Sr$_2$LaFe$_3$O$_9$ [P-3m1, trigonal] was studied in PBEsol, where its net magnetic moment μ equals 0.6 μB per atom.
Nb2MnAu9 [P4/mmm] was studied in PBEsol (remark: doubtful), where its net magnetic moment μ equals 0.6 μB per atom.
Within HSE06, Fe$_2$NiSn [P4/mmm, tetragonal] (at the lattice parameters of Ir$_2$NiSn) is found to have a net magnetic moment μ of 1.6 μB per atom.
Within r2SCAN, Ni$_9$GaGe$_2$ [P4/mmm, tetragonal] is found to have a net magnetic moment μ of 0.1 μB per atom.
FeCu12In3 [P4/mmm] (+4.5% uniaxial strain along [100]) was studied in PBEsol, where its net magnetic moment μ equals 0.2 μB per atom.
hexagonal UPd₂Sn₃ [P6/mmm] was studied in MS0 (remark: not the ground state), where its net magnetic moment μ equals 0.5 μB per atom.
Within PBEsol+SOC, La6IrO12 [R-3] is found to have a net magnetic moment μ of 0.1 μB per atom.
Within r2SCAN+D3(BJ), ordered VTiS$_{2.5}$Se$_{1.5}$ [Pm, monoclinic] (at the lattice parameters of V$_2$Sn$_2$S$_5$Se$_3$) is found to have a net magnetic moment μ of 0.2 μB per atom.